Relaxed structures from a DFT study of interstitial O near the interface of Al2O3 on cation-terminated In0.5Ga0.5As(001)

They can include metastable forms and reference structures, such as a clean host or a free molecule. Learned potentials proposed many of the starting structures, and made any amorphous part.

A periodic cell (Al58As48Ga28H2In28O99), relaxed in r2SCAN:
263
Lattice="11.849 0 0 0 11.7451 0 0.4268 0.5867 31.418" pbc="T T T"
O 7.742 10.631 0.179
In 5.916 0.072 0.334
Ga 2.685 3.457 0.321
In 11.411 6.639 0.296
Ga 8.828 9.238 0.84
O 8.352 2.026 0.874
As 6.625 2.539 0.889
Ga 2.898 9.169 0.867
As 4.206 4.94 1.649
As 10.261 4.751 1.673
As 7.426 7.374 1.675
As 1.679 1.687 1.811
As 10.462 10.786 1.797
As 1.477 7.534 1.868
As 4.4 10.61 2.057
In 11.877 3.223 3.094
In 5.68 3.337 3.186
Ga 8.814 6.084 3.22
In 5.96 8.87 3.246
Ga 2.936 6.14 3.309
In 11.827 9.145 3.306
Ga 2.938 0.334 3.406
Ga 9.264 11.798 3.562
As 10.287 1.877 4.75
As 1.575 4.632 4.715
As 7.466 4.613 4.684
As 10.223 7.576 4.684
As 7.538 10.475 4.689
As 4.34 1.784 4.794
As 4.276 7.615 4.788
As 1.608 10.546 4.805
In 5.971 0.264 6.173
In 11.866 0.32 6.22
Ga 2.951 3.227 6.223
Ga 8.84 3.236 6.219
In 5.934 6.126 6.179
In 11.851 6.144 6.162
Ga 8.907 9.034 6.194
Ga 2.973 9.104 6.257
As 10.262 10.543 7.635
As 7.545 1.723 7.676
As 1.613 1.767 7.7
As 4.34 4.678 7.667
As 10.253 4.686 7.652
As 1.601 7.605 7.663
As 7.522 7.608 7.664
As 4.365 10.568 7.674
Ga 2.999 0.288 9.13
Ga 8.926 0.256 9.126
In 5.949 3.219 9.13
In 11.847 3.23 9.147
Ga 2.986 6.15 9.111
Ga 8.915 6.159 9.114
In 5.944 9.088 9.145
In 11.857 9.086 9.12
As 10.288 1.719 10.605
As 4.363 1.751 10.596
As 1.614 4.718 10.583
As 7.567 4.699 10.583
As 4.365 7.578 10.592
As 10.291 7.594 10.597
As 7.567 10.541 10.596
As 1.613 10.561 10.57
Ga 2.989 3.249 12.01
Ga 8.948 3.241 12.032
Ga 2.965 9.054 11.985
Ga 8.924 9.052 12.047
In 6.016 0.32 12.051
In 11.898 0.268 12.096
In 6.003 6.161 12.096
In 11.901 6.164 12.109
As 4.365 10.515 13.364
As 1.626 1.835 13.492
As 7.601 1.826 13.511
As 4.378 4.667 13.499
As 10.282 10.493 13.512
As 10.331 4.65 13.56
As 7.624 7.599 13.591
As 1.637 7.663 13.567
Ga 3.053 0.292 14.747
Ga 8.978 0.315 14.9
Ga 3.033 6.142 14.941
In 5.969 9.162 14.902
In 5.944 3.215 15.019
In 11.919 3.239 15.119
Ga 8.997 6.079 15.074
In 11.786 9.012 15.081
As 1.599 10.72 16.206
As 4.495 1.471 16.327
As 7.459 10.778 16.309
As 4.492 7.578 16.378
As 10.37 1.594 16.5
As 7.628 4.557 16.53
As 1.767 4.727 16.494
As 10.374 7.444 16.688
Ga 2.906 9.078 17.397
Ga 8.77 9.132 17.495
Ga 3.09 2.928 17.617
In 6.42 6.474 17.788
In 0.441 0.505 18.019
Ga 8.889 2.847 17.996
O 1.542 8.021 18.145
In 6.11 0.411 18.276
In 0.504 6.211 18.309
O 7.388 8.188 18.385
O 1.647 2.139 18.573
O 7.887 1.506 18.912
O 4.373 3.348 18.922
H 9.656 3.746 19.002
O 2.842 10.042 19.077
O 8.784 10.181 19.118
O 3.423 6.042 19.497
O 4.366 0.717 19.578
Al 1.391 9 19.586
O 5.761 10.268 19.67
O 0.784 4.644 19.757
Al 4.628 4.852 19.77
O 6.118 5.846 19.779
Al 7.255 9.32 19.758
O 11.539 9.35 19.828
O 11.711 11.774 19.95
Al 1.201 2.973 20.061
Al 10.237 10.659 20.12
Al 4.078 10.803 20.13
O 11.848 6.978 20.465
Al 4.426 2.26 20.557
Al 8.073 1.483 20.732
O 11.514 2.518 20.794
O 6.331 2.21 20.878
O 2.322 8.333 20.938
Al 3.164 6.831 20.985
O 9.634 0.506 21.104
O 2.656 2.945 21.072
Al 0.53 5.532 21.242
O 7.254 8.226 21.187
Al 6.262 6.726 21.347
Al 11.062 8.361 21.332
O 4.814 4.034 21.354
O 9.645 9.568 21.414
O 8.626 3.108 21.481
Al 11.478 0.866 21.627
O 3.252 10.626 21.785
Al 10.355 3.303 21.924
Al 6.771 3.697 21.889
O 7.405 11.925 21.894
O 2.193 5.678 21.983
O 4.617 6.945 21.976
O 4.366 1.206 22.144
O 11.031 4.921 22.22
O 6.993 5.446 22.335
O 1.313 0.932 22.361
Al 3.137 4.09 22.42
O 9.958 7.406 22.456
Al 8.552 8.564 22.488
O 0.402 9.064 22.515
Al 2.22 9.257 22.463
Al 6.048 1.095 22.579
Al 9.04 11.488 22.79
Al 2.937 12.115 22.793
O 10.923 11.448 23.022
O 11.073 2.312 23.216
O 6.586 2.698 23.337
Al 10.355 6.046 23.475
O 1.67 3.755 23.584
O 2.952 8.11 23.627
O 4.228 4.757 23.678
O 8.603 9.968 23.667
Al 1.112 2.066 23.767
Al 3.876 6.567 23.793
O 7.664 7.685 23.816
Al 11.875 10.237 23.812
O 8.892 1.162 23.938
Al 7.355 5.983 24.018
O 1.861 10.341 24.06
O 9.027 5.169 24.194
O 6.225 0.458 24.339
O 2.869 1.302 24.325
O 11.831 6.367 24.426
Al 7.385 1.778 24.588
Al 1.261 5.113 24.712
O 5.343 6.794 24.739
Al 10.383 1.659 24.87
Al 8.238 8.931 25.091
Al 2.479 8.992 25.094
O 12.162 1.422 25.194
Al 5.116 4.67 25.224
O 6.88 4.777 25.217
O 2.709 5.942 25.245
O 11.089 9.556 25.228
O 6.415 9.522 25.387
O 9.544 7.56 25.521
O 10.317 3.343 25.736
Al 8.621 4.132 25.661
Al 11.483 7.775 25.69
Al 3.771 1.469 25.842
Al 6.139 11.21 25.802
O 4.712 3.026 25.935
Al 5.464 8.136 25.913
O 7.9 2.516 26.053
O 1.319 8.317 26.201
O 3.8 8.753 26.218
O 1.11 4.298 26.282
O 9.824 12.227 26.26
O 4.636 11.793 26.497
O 8.655 9.689 26.689
Al 10.354 10.493 26.694
Al 0.817 1.036 26.806
O 4.618 5.347 26.905
Al 2.69 5.104 27.011
Al 9.443 6.673 27.04
O 12.175 11.164 27.049
O 2.473 1.484 27.08
Al 11.489 3.665 27.056
O 11.209 6.603 27.053
O 6.648 7.442 27.084
O 7.009 12.03 27.149
O 8.829 5.045 27.184
Al 8.529 1.245 27.336
Al 2.674 8.089 27.596
Al 4.947 3.65 27.71
O 11.645 2.07 27.829
O 1.98 6.449 27.973
Al 7.688 8.839 28.041
Al 5.686 6.299 28.133
O 3.181 3.8 28.184
O 10.873 9.468 28.222
Al 5.458 12.085 28.284
O 4.98 2.074 28.434
O 6.393 4.568 28.441
O 4.232 7.533 28.408
O 8.977 2.651 28.47
Al 12.168 6.229 28.455
O 8.921 7.484 28.451
O 6.101 9.63 28.471
Al 8.166 4.21 28.642
O 11.83 4.508 28.645
Al 0.425 10.423 28.617
Al 3.161 1.937 28.71
O 2.017 9.512 28.684
O 9.27 12.048 28.829
O 3.773 11.874 29.104
Al 10.591 1.455 29.173
Al 5.248 8.491 29.485
Al 10.031 8.488 29.468
O 8.486 9.522 29.539
O 11.492 7.218 29.688
O 11.794 11.792 29.698
O 6.533 11.993 29.742
O 6.203 6.998 29.794
Al 3.091 10.452 29.752
Al 8.103 11.178 29.814
O 1.838 2.13 29.883
Al 0.773 3.545 29.945
O 8.643 4.84 30.239
O 11.065 2.684 30.499
O 4.213 9.348 30.612
H 4.166 3.397 30.777
O 1.51 4.685 31.043
O 10.421 8.816 31.211
O 2.176 10.799 31.218
Ga 9.778 3.827 31.344
In 0.951 0.755 31.413
In 6.934 5.874 31.397

A periodic cell (Al58As48Ga28H2In28O99), relaxed in r2SCAN:
263
Lattice="11.849 0 0 0 11.7451 0 0.4268 0.5867 31.418" pbc="T T T"
In 0.49 0.143 0.044
Ga 2.724 3.331 0.249
O 7.798 10.521 0.181
In 11.379 6.573 0.276
O 8.304 1.815 0.494
In 5.943 11.56 0.486
Ga 2.819 9.076 0.845
Ga 8.956 9.257 0.889
As 4.405 4.799 1.503
As 10.227 4.681 1.687
As 1.707 1.668 1.821
As 1.475 7.404 1.849
As 7.531 7.449 1.789
As 7.344 1.462 1.936
As 10.528 10.793 1.884
As 4.291 10.465 2.094
In 11.878 3.164 3.12
In 5.858 3.319 3.12
Ga 3.076 6.057 3.209
Ga 8.869 6.052 3.281
In 5.97 8.888 3.345
In 11.891 9.106 3.316
Ga 8.985 0.224 3.36
Ga 2.966 0.315 3.423
As 1.673 4.582 4.642
As 4.447 1.763 4.734
As 10.298 1.791 4.738
As 7.516 4.605 4.73
As 10.296 7.539 4.702
As 7.604 10.43 4.731
As 4.305 7.53 4.786
As 1.653 10.512 4.821
In 0.101 6.088 6.132
In 6.021 0.219 6.171
In 11.877 0.282 6.202
Ga 3.024 3.173 6.18
Ga 8.924 3.192 6.207
In 5.971 6.095 6.219
Ga 8.951 8.992 6.204
Ga 3.01 9.053 6.254
As 10.325 4.656 7.636
As 10.299 10.507 7.643
As 1.665 1.722 7.661
As 7.591 1.697 7.668
As 4.372 4.627 7.669
As 1.644 7.565 7.668
As 7.574 7.573 7.679
As 4.407 10.527 7.665
Ga 8.96 0.229 9.123
Ga 3.034 0.253 9.114
In 5.993 3.177 9.129
In 11.908 3.186 9.127
Ga 3.026 6.108 9.114
Ga 8.971 6.117 9.108
In 5.988 9.06 9.147
In 11.892 9.05 9.119
As 4.394 1.716 10.59
As 10.33 1.694 10.594
As 1.648 4.683 10.583
As 7.608 4.667 10.575
As 4.402 7.548 10.588
As 10.326 7.563 10.6
As 1.648 10.531 10.562
As 7.601 10.519 10.6
Ga 3.023 3.217 12.007
Ga 8.983 3.211 12.026
Ga 2.996 9.026 11.98
Ga 8.954 9.024 12.045
In 11.93 0.239 12.088
In 6.043 0.292 12.052
In 6.04 6.13 12.089
In 11.932 6.131 12.109
As 4.386 10.492 13.366
As 1.649 1.812 13.49
As 7.626 1.805 13.507
As 4.406 4.644 13.496
As 10.307 10.472 13.508
As 10.352 4.626 13.561
As 1.662 7.64 13.564
As 7.647 7.577 13.589
Ga 3.072 12.016 14.746
Ga 8.995 0.29 14.894
Ga 3.055 6.12 14.937
In 5.987 9.137 14.901
In 5.966 3.192 15.02
In 11.934 3.213 15.118
Ga 9.017 6.06 15.072
In 11.806 8.991 15.078
As 1.61 10.707 16.205
As 4.496 1.466 16.333
As 7.463 10.769 16.303
As 4.503 7.561 16.381
As 10.375 1.575 16.502
As 7.644 4.543 16.532
As 1.773 4.716 16.489
As 10.381 7.435 16.686
Ga 2.915 9.068 17.397
Ga 8.773 9.127 17.491
Ga 3.087 2.922 17.624
In 6.433 6.46 17.789
In 0.448 0.495 18.019
Ga 8.891 2.831 17.996
O 1.541 8.019 18.14
In 6.102 0.409 18.275
In 0.508 6.206 18.302
O 7.393 8.182 18.384
O 1.639 2.139 18.58
O 7.867 1.511 18.92
O 4.362 3.352 18.93
H 9.665 3.717 19.007
O 2.838 10.044 19.072
O 8.773 10.189 19.109
O 3.4 6.044 19.497
O 4.36 0.725 19.593
Al 1.38 9.007 19.573
Al 7.248 9.322 19.748
O 5.753 10.274 19.662
O 0.763 4.647 19.759
Al 4.609 4.859 19.773
O 6.102 5.85 19.782
O 11.529 9.361 19.814
O 11.696 11.784 19.953
Al 1.187 2.978 20.064
Al 10.222 10.669 20.114
Al 4.068 10.81 20.13
O 11.831 6.985 20.46
Al 4.412 2.269 20.568
Al 8.049 1.502 20.74
O 11.501 2.527 20.81
O 6.312 2.233 20.892
O 2.303 8.343 20.931
Al 3.14 6.838 20.981
O 9.612 0.519 21.102
O 2.64 2.953 21.076
Al 0.504 5.54 21.242
O 7.236 8.238 21.184
Al 6.241 6.74 21.346
Al 11.047 8.369 21.322
O 4.791 4.051 21.363
O 9.633 9.568 21.397
O 8.607 3.125 21.491
Al 11.467 0.872 21.621
O 3.234 10.642 21.782
Al 10.337 3.313 21.934
Al 6.752 3.719 21.899
O 7.385 11.957 21.917
O 2.17 5.688 21.982
O 4.594 6.956 21.97
O 4.347 1.222 22.167
O 11.004 4.936 22.223
O 6.969 5.469 22.348
O 1.294 0.949 22.375
Al 3.118 4.104 22.422
Al 2.2 9.273 22.449
O 9.94 7.42 22.454
Al 8.539 8.583 22.481
O 0.382 9.081 22.507
Al 6.027 1.119 22.608
Al 9.022 11.526 22.798
Al 2.915 12.123 22.811
O 10.905 11.47 23.014
O 11.055 2.346 23.241
O 6.564 2.728 23.352
Al 10.323 6.059 23.476
O 1.655 3.771 23.589
O 2.93 8.129 23.615
O 4.208 4.773 23.686
O 8.596 9.996 23.653
Al 1.088 2.085 23.777
Al 3.857 6.586 23.791
O 7.65 7.72 23.817
Al 11.853 10.256 23.8
O 8.881 1.194 23.951
Al 7.304 6.024 24.035
O 1.841 10.365 24.045
O 8.99 5.209 24.222
O 2.846 1.305 24.35
O 6.215 0.494 24.376
O 11.801 6.389 24.422
Al 7.376 1.812 24.6
Al 1.237 5.138 24.705
O 5.338 6.844 24.708
Al 10.36 1.708 24.896
Al 2.451 9.012 25.075
Al 8.221 8.971 25.079
O 12.139 1.468 25.218
Al 5.087 4.652 25.226
O 6.842 4.808 25.234
O 2.681 5.976 25.23
O 11.068 9.589 25.222
O 6.403 9.575 25.378
O 9.52 7.602 25.53
Al 8.585 4.175 25.692
Al 11.45 7.801 25.681
O 10.287 3.391 25.766
Al 6.135 11.253 25.85
Al 3.749 1.469 25.87
Al 5.443 8.189 25.872
O 4.681 3.033 25.953
O 7.877 2.553 26.066
O 1.291 8.345 26.189
O 3.775 8.784 26.196
O 9.797 0.532 26.284
O 1.093 4.326 26.281
O 4.624 11.812 26.535
O 8.634 9.737 26.674
Al 10.332 10.534 26.686
Al 0.795 1.069 26.824
O 4.579 5.373 26.883
Al 2.668 5.129 27.003
O 11.18 6.614 27.039
Al 9.414 6.701 27.039
O 12.145 11.197 27.049
O 2.452 1.496 27.111
Al 11.477 3.696 27.068
O 6.608 7.506 27.068
O 8.761 5.092 27.222
O 7 12.077 27.21
Al 8.51 1.315 27.375
Al 2.644 8.124 27.574
Al 4.907 3.674 27.726
O 11.617 2.102 27.846
O 1.963 6.482 27.957
Al 7.656 8.893 28.017
Al 5.64 6.355 28.107
O 3.152 3.827 28.197
O 10.855 9.49 28.213
Al 12.154 6.253 28.43
O 8.887 7.512 28.448
O 4.203 7.576 28.387
O 6.059 9.742 28.428
Al 5.463 12.095 28.352
O 4.966 2.096 28.451
O 8.894 2.732 28.507
O 6.314 4.634 28.459
Al 0.403 10.448 28.612
Al 3.147 1.951 28.741
Al 8.068 4.27 28.688
O 11.832 4.537 28.652
O 1.998 9.547 28.668
O 9.267 12.119 28.859
Al 10.608 1.48 29.216
O 3.762 11.903 29.152
Al 5.212 8.581 29.421
Al 10.004 8.513 29.451
O 8.466 9.566 29.487
O 6.214 7.137 29.733
O 11.463 7.215 29.67
O 11.787 11.812 29.706
Al 3.052 10.482 29.763
Al 8.122 11.217 29.832
O 6.535 12.035 29.849
O 1.81 2.138 29.907
Al 0.763 3.569 29.959
O 8.421 4.878 30.36
O 11.038 2.755 30.494
O 4.186 9.371 30.592
H 4.197 3.244 30.721
O 1.573 4.677 31.044
O 10.41 8.78 31.197
O 2.122 10.762 31.23
Ga 9.673 3.832 31.35
In 7.016 6.251 31.406

A periodic cell (Al58As48Ga28H2In28O99, charge +1, net moment 1 μB), relaxed in r2SCAN:
263
Lattice="11.849 0 0 0 11.7451 0 0.4268 0.5867 31.418" pbc="T T T"
In 0.487 0.146 0.024
Ga 2.714 3.326 0.234
O 7.793 10.526 0.177
In 11.383 6.57 0.265
O 8.276 1.833 0.494
In 5.931 11.554 0.472
Ga 2.819 9.077 0.837
Ga 8.953 9.258 0.873
As 4.401 4.794 1.497
As 10.227 4.682 1.683
As 1.704 1.661 1.814
As 1.476 7.402 1.845
As 7.531 7.446 1.778
As 7.335 1.454 1.933
As 10.523 10.794 1.875
As 4.288 10.466 2.095
In 11.875 3.161 3.106
In 5.845 3.318 3.121
Ga 3.075 6.054 3.204
Ga 8.867 6.052 3.271
In 5.972 8.884 3.329
In 11.888 9.106 3.304
Ga 8.99 0.224 3.36
Ga 2.958 0.314 3.42
As 1.666 4.58 4.635
As 4.435 1.766 4.734
As 10.295 1.797 4.734
As 7.514 4.603 4.722
As 10.288 7.545 4.694
As 7.598 10.431 4.721
As 4.301 7.535 4.777
As 1.645 10.508 4.816
In 0.092 6.089 6.125
In 6.013 0.218 6.167
In 11.872 0.283 6.198
Ga 3.013 3.179 6.186
Ga 8.917 3.194 6.211
In 5.964 6.099 6.212
Ga 8.949 8.996 6.205
Ga 3.004 9.052 6.256
As 10.319 4.661 7.632
As 10.293 10.512 7.639
As 1.658 1.72 7.658
As 7.585 1.694 7.663
As 4.367 4.633 7.665
As 1.637 7.561 7.661
As 7.57 7.572 7.671
As 4.4 10.53 7.661
Ga 8.954 0.231 9.132
Ga 3.027 0.254 9.123
In 5.988 3.179 9.13
In 11.902 3.189 9.128
Ga 3.019 6.112 9.124
Ga 8.966 6.12 9.116
In 5.981 9.06 9.146
In 11.887 9.05 9.119
As 4.389 1.721 10.588
As 10.326 1.7 10.593
As 1.641 4.683 10.582
As 7.601 4.668 10.572
As 4.396 7.554 10.587
As 10.322 7.567 10.598
As 1.639 10.53 10.56
As 7.595 10.516 10.597
Ga 3.018 3.22 12.02
Ga 8.979 3.216 12.036
Ga 2.987 9.028 11.993
In 11.923 0.242 12.096
In 6.037 0.294 12.058
In 6.035 6.133 12.095
In 11.927 6.133 12.119
Ga 8.948 9.028 12.058
As 4.381 10.496 13.365
As 1.643 1.815 13.491
As 7.621 1.807 13.505
As 4.402 4.649 13.497
As 10.304 10.476 13.511
As 10.347 4.631 13.563
As 1.656 7.64 13.566
As 7.643 7.577 13.589
Ga 3.069 12.019 14.758
Ga 8.991 0.295 14.907
In 5.982 9.142 14.908
In 5.966 3.198 15.028
Ga 3.051 6.122 14.952
In 11.929 3.216 15.13
Ga 9.015 6.066 15.088
In 11.801 8.993 15.091
As 1.604 10.711 16.206
As 4.499 1.47 16.332
As 7.454 10.775 16.302
As 4.501 7.565 16.384
As 10.372 1.578 16.506
As 7.641 4.548 16.536
As 1.769 4.715 16.494
As 10.38 7.44 16.693
Ga 2.913 9.071 17.403
Ga 8.768 9.134 17.498
Ga 3.085 2.92 17.634
In 6.43 6.464 17.8
In 0.446 0.493 18.032
Ga 8.889 2.832 18.009
O 1.535 8.025 18.136
In 6.099 0.412 18.297
In 0.517 6.207 18.323
O 7.387 8.188 18.384
O 1.635 2.14 18.58
O 7.867 1.51 18.922
O 4.363 3.353 18.928
H 9.665 3.729 19.007
O 2.834 10.048 19.071
O 8.767 10.197 19.108
O 3.393 6.044 19.494
O 4.35 0.729 19.588
Al 1.374 9.01 19.576
O 5.752 10.284 19.658
O 0.762 4.644 19.763
Al 4.603 4.86 19.777
O 6.095 5.852 19.783
Al 7.245 9.327 19.755
O 11.522 9.359 19.809
O 11.693 11.784 19.958
Al 1.182 2.974 20.07
Al 10.217 10.671 20.119
Al 4.062 10.813 20.134
O 11.83 6.982 20.456
Al 4.409 2.268 20.574
Al 8.045 1.5 20.747
O 11.493 2.526 20.805
O 6.308 2.23 20.889
O 2.299 8.343 20.927
Al 3.135 6.837 20.982
O 9.607 0.517 21.104
O 2.638 2.951 21.076
Al 0.501 5.537 21.248
O 7.229 8.239 21.184
Al 11.041 8.367 21.32
O 4.787 4.048 21.363
Al 6.237 6.74 21.351
O 9.625 9.564 21.393
O 8.602 3.124 21.49
Al 11.459 0.877 21.633
O 3.229 10.639 21.779
Al 10.331 3.313 21.933
Al 6.748 3.716 21.901
O 7.379 11.952 21.917
O 2.166 5.687 21.982
O 4.589 6.953 21.969
O 4.343 1.214 22.164
O 10.999 4.934 22.224
O 6.965 5.466 22.347
O 1.291 0.948 22.375
Al 3.113 4.102 22.424
Al 2.196 9.27 22.449
O 9.936 7.417 22.451
Al 8.535 8.58 22.481
O 0.377 9.08 22.502
Al 6.021 1.112 22.612
Al 9.016 11.524 22.802
Al 2.91 12.117 22.814
O 10.899 11.467 23.017
O 11.051 2.336 23.232
O 6.558 2.724 23.352
Al 10.318 6.06 23.478
O 1.649 3.77 23.588
O 2.926 8.125 23.613
O 4.204 4.77 23.686
O 8.593 9.992 23.653
Al 1.09 2.083 23.779
Al 3.853 6.583 23.793
O 7.646 7.717 23.815
Al 11.85 10.253 23.799
O 8.874 1.195 23.952
Al 7.299 6.021 24.035
O 1.839 10.364 24.042
O 8.985 5.206 24.22
O 2.843 1.304 24.349
O 6.209 0.491 24.378
O 11.799 6.389 24.42
Al 7.368 1.811 24.604
Al 1.233 5.138 24.705
O 5.337 6.838 24.708
Al 10.357 1.703 24.891
Al 2.45 9.011 25.074
Al 8.218 8.967 25.079
O 12.135 1.468 25.216
Al 5.084 4.647 25.225
O 6.84 4.802 25.233
O 2.679 5.973 25.232
O 11.065 9.586 25.221
O 6.401 9.57 25.379
O 9.516 7.598 25.526
Al 8.582 4.171 25.688
Al 11.449 7.799 25.679
O 10.284 3.386 25.76
Al 6.13 11.247 25.85
Al 3.746 1.467 25.869
Al 5.44 8.184 25.871
O 4.679 3.029 25.954
O 7.872 2.551 26.072
O 1.29 8.344 26.189
O 3.774 8.782 26.195
O 9.794 0.528 26.28
O 1.09 4.325 26.281
O 4.621 11.809 26.539
O 8.632 9.732 26.676
Al 10.329 10.531 26.683
Al 0.791 1.068 26.822
O 4.578 5.368 26.884
Al 2.666 5.126 27.002
O 11.177 6.611 27.035
Al 9.412 6.696 27.035
O 12.14 11.196 27.046
O 2.449 1.494 27.111
Al 11.472 3.694 27.063
O 6.606 7.502 27.069
O 8.764 5.085 27.22
O 6.996 12.072 27.21
Al 8.506 1.306 27.368
Al 2.641 8.121 27.571
Al 4.906 3.672 27.725
O 11.617 2.103 27.847
O 1.962 6.479 27.957
Al 7.655 8.886 28.016
Al 5.638 6.35 28.104
O 3.148 3.825 28.198
O 10.853 9.487 28.212
Al 5.455 12.096 28.345
Al 12.151 6.25 28.424
O 8.885 7.505 28.446
O 4.199 7.574 28.387
O 6.062 9.739 28.432
O 4.963 2.095 28.454
O 8.911 2.723 28.512
O 6.316 4.629 28.459
O 11.824 4.536 28.65
Al 0.398 10.448 28.608
Al 3.144 1.95 28.737
Al 8.071 4.262 28.682
O 1.992 9.545 28.669
O 9.259 12.109 28.852
Al 10.586 1.49 29.204
O 3.757 11.903 29.154
Al 10.004 8.508 29.447
Al 5.209 8.578 29.419
O 8.464 9.555 29.495
O 6.208 7.133 29.734
O 11.46 7.21 29.667
O 11.777 11.815 29.701
Al 3.047 10.48 29.758
Al 8.114 11.208 29.822
O 6.53 12.033 29.843
O 1.812 2.142 29.912
Al 0.755 3.568 29.951
O 8.423 4.875 30.355
O 11.033 2.752 30.499
O 4.184 9.371 30.592
H 4.205 3.251 30.721
O 1.56 4.673 31.048
O 10.414 8.777 31.196
O 2.119 10.762 31.23
Ga 9.673 3.831 31.343
In 7.021 6.244 31.392
